With r2SCAN meta-GGA, we obtain for a nearest-neighbor Ga_i–In_Ga pair in beta-gallium oxide (C2/m, #12) (defect charge +3, Ga sites with CN = 4 (host Ga–O 1.84–1.87 Å) and CN = 6 (host Ga–O 1.94–2.07 Å)) (remark: such values missed their lab check, which had only other elements) an initial-state Ga 2p BE shift vs. pristine bulk (one atom, 1.3 Å from defect center) of 1.93 eV, an initial-state Ga 2p BE shift vs. pristine bulk (one atom, 2.1 Å from defect center) of 1.46 eV and an initial-state Ga 2p BE shift vs. pristine bulk (one atom, 2.9 Å from defect center) of 2.07 eV.
With r2SCAN meta-GGA, we obtain for a nearest-neighbor V_Ga–As_N pair in gallium nitride (charge state -3) (remark: such values missed their lab check, which had only other elements) an initial-state contribution to the Ga 2p XPS binding-energy shift from the pristine crystal, averaged over 3 atoms 2.7 Å from the defect centre of -1.18 eV, an initial-state Ga 2p BE shift vs. pristine bulk (one atom, 3.1 Å from defect center) of -1.31 eV, an initial-state contribution to the Ga 2p XPS binding-energy shift from the pristine crystal, averaged over 4 atoms 3.2 Å from the defect centre of -1.35 eV, an initial-state contribution to the Ga 2p XPS binding-energy shift from the pristine crystal, averaged over 2 atoms 3.5 Å from the defect centre of -1.32 eV and an initial-state contribution to the Ga 2p XPS binding-energy shift from the pristine crystal, averaged over 2 atoms 3.7 Å from the defect centre of -1.35 eV.
Calculations on Be_Ga in gallium arsenide (charge state -1) with r2SCAN meta-GGA (remark: such values missed their lab check, which had only other elements; one k-point can split like atoms by about 0.3 eV) yield an initial-state contribution to the Ga 2p XPS binding-energy shift from the pristine crystal, averaged over 8 atoms 3.9 Å from the defect centre of -0.25 eV and an initial-state contribution to the Ga 2p XPS binding-energy shift from the pristine crystal, averaged over 3 atoms 4.0 Å from the defect centre of -0.25 eV.